{"formula": "orthorhombic Hf₂LuKSe₆", "sg": "Amm2", "xc": "DFT (PBEsol)", "V/N [Å^3/atom]": 27.9}
{"formula": "orthorhombic ordered In₀.₅Al₀.₅P₀.₅As₀.₅", "sg": "Pmm2", "xc": "DFT (PBEsol)", "unit-cell edge length a [Å]": 4.067, "b-axis length [Å]": 4.094, "c-axis length [Å]": 5.772, "density ρ [g/cm^3]": 4.280, "mean distance to the closest neighbouring atom [Å]": 2.451, "minimum distance from As to its nearest neighbors [Å]": 2.460}
{"formula": "TiVGe2", "sg": "Pmm2", "xc": "WC", "electronic density of states near the Fermi level (within about 0.2 eV) [states/eV per atom]": 0.638, "mean Fermi velocity ⟨vF⟩ [10⁵ m/s]": 4.056}
{"formula": "BiFeO3", "sg": "P4mm", "case": "+1.6% biaxial strain in the (001) plane", "xc": "rev-vdW-DF2", "strain along the (001) plane normal [%]": -2.181}
{"formula": "tetragonal ordered CdS₀.₈Te₀.₂", "sg": "I4/m", "xc": "DFT (PBEsol)", "remark": "doubtful", "electronic density of states near the Fermi level (within about 0.2 eV) [states/eV per atom]": 0.130}
{"formula": "HfTe₃ (hafnium tritelluride)", "case": "2D sheet", "xc": "DFT (PBEsol)", "remark": "doubtful: the k-mesh, or the interpolation on it, may be too coarse", "workfunction [eV]": 5.10}
{"formula": "tetragonal ordered Sc₀.₇₅Al₀.₂₅N", "sg": "I4/mmm", "xc": "DFT (PBE)", "V/N [Å^3/atom]": 10.8}
{"formula": "NiCu8Sb3", "sg": "I-4m2", "xc": "DFT (PBEsol)", "ΔHf [eV per atom]": 0.06}
{"formula": "alpha-VSO₅", "case": "spins ferromagnetic", "xc": "BLYP", "remark": "doubtful: it includes the strain energy of another functional's geometry", "ΔHf [eV per atom]": -1.65, "experiment": "VSO5 (phase not stated): formation enthalpy = -312.5 kcal/mol (298 K)"}
{"formula": "Sn4SSeTe2", "sg": "P2/m", "case": "-3% biaxial strain in the (001) plane", "xc": "PET-OMAD-S (machine-learned potential)", "V/N [Å^3/atom]": 27.3}
{"formula": "BiCl₃ (bismuth(III) chloride)", "case": "2D sheet", "xc": "rSCAN", "conduction band minimum below the vacuum level [eV]": 4.22}
{"formula": "wurtzite AlN", "sg": "P63mc", "case": "-0.5% biaxial strain in the (0001) plane", "xc": "r2SCAN+D3(BJ)", "elastic strain energy [meV atom⁻¹]": 0.955, "direction-averaged in-plane stress σip (positive for tension) [GPa]": -2.522}
{"formula": "MoTe2", "case": "sheet, +4.8% uniaxial strain along a shortest lattice vector", "xc": "DFT-LDA", "frequency of the lowest Γ-point optical mode (negative values denote imaginary frequencies) [cm-1]": 118.1}
{"formula": "AlNbO4", "sg": "P-4m2", "xc": "MACE-MPA-0 (machine-learned potential)", "frequency of the lowest Γ-point optical mode (negative values denote imaginary frequencies) [cm-1]": 31.62}
{"formula": "tetragonal ordered Sc₀.₅In₀.₅N", "sg": "P4/mmm", "case": "-3% uniaxial strain along [110]", "xc": "DFT (PBEsol)", "V/N [Å^3/atom]": 11.8}
{"formula": "tetragonal HfTiCN", "sg": "P4/mmm", "xc": "DFT (PBE)", "electronic density of states near the Fermi level (within about 0.2 eV) [states/eV per atom]": 0.291, "mean Fermi velocity ⟨vF⟩ [10⁵ m/s]": 6.730}
{"formula": "SnGeO4", "sg": "Cmmm", "case": "+1.5% uniaxial strain along [001]", "xc": "DFT-LDA", "theoretical band-gap energy [eV]": 0.82}
{"formula": "orthorhombic ordered Si₀.₅Ge₀.₅", "sg": "Pmma", "case": "-3% biaxial strain in the (100) plane", "xc": "Tersoff (force field)", "frequency of the lowest Γ-point optical mode (negative values denote imaginary frequencies) [cm-1]": 178.1}
{"formula": "tetragonal PbAuLiN₂", "sg": "P-4m2", "xc": "DFT (PBE)", "remark": "without LO-TO splitting", "highest Γ-point phonon frequency [cm-1]": 427}
{"formula": "tetragonal ReMoS₆", "sg": "P4/m", "case": "at 4 GPa", "xc": "DFT (PBE)", "V/N [Å^3/atom]": 20.1}
{"formula": "trigonal ordered MgS₀.₈₇₅Se₀.₁₂₅", "sg": "P3m1", "case": "-1% uniaxial strain along [0001]", "xc": "DFT (PBE)", "harmonic average of the effective mass of holes over crystal directions [mₑ]": 0.705}
{"formula": "monoclinic LiAuTe₄", "sg": "P2/c", "case": "on the lattice of AuAgTe4", "xc": "PBE+D3", "remark": "doubtful: so small a gap may close between the k-points", "theoretical band-gap energy [eV]": 0.06}
{"formula": "tetragonal Cu₂GeO₄", "sg": "I-42m", "xc": "PBEsol+U", "electronic density of states near the Fermi level (within about 0.2 eV) [states/eV per atom]": 0.345}
{"formula": "cubic TaInSrBaO₆", "sg": "F-43m", "xc": "SevenNet-l3i5 (machine-learned potential)", "ΔHf [eV per atom]": -2.66}